Computed values

1. SnSi<sub>3</sub> in No. 160, (11-20) slab, 12.2 Å thick hydrogen-passivated film: HSEsol calculated smallest direct gap 1.408 eV